DFT results

1. Ca₄Si₂Se₇S in Pm, no. 6, biaxially strained by +1.6% in the (100) plane: vdW-DF mean atomic volume 27.7 Å³/atom